SrTa₂H₆ (#227) by r2SCAN => B0 110 GPa
TiMn₃RuP₄ (#11) by r2SCAN+rVV10 => formation energy per atom -0.69 eV atom⁻¹
Sb₄As₂Te₃ (#164) by r2SCAN+D4 => rigidity modulus 25 GPa, Young's modulus 60 GPa
Ni₂Pd₇Sb (#129) by r2SCAN => crystal density 11.17 g/cm^3, formation energy with respect to competing phases 51 meV per atom, energy of cohesion 4.20 eV atom⁻¹, density of states at the Fermi energy 0.79 per eV per atom
Co₄Rh₅Pt (#164) by r2SCAN => formation energy per atom 0.01 eV atom⁻¹
ScCuSi (#189) by r2SCAN => magnetization M 0.00 μB per atom
TiPt₃Sb₅ (#4) by r2SCAN+rVV10 => magnetization M 0.00 μB per atom
Fe₂P₃O₁₀Cl (#5) by r2SCAN => formation energy per atom -2.05 eV atom⁻¹
Ag₂NbO₃ (#147) by r2SCAN => magnetization M 0.00 μB per atom
Ti(CO₃)₂ (#14) by r2SCAN+rVV10 => magnetization M 0.00 μB per atom
CoIrO₃ (#113) by r2SCAN+U => cell volume per atom 11.2 Å^3/atom
Ni₂GeTe₅ (#194) by r2SCAN+rVV10 => cell volume per atom 23.8 Å^3/atom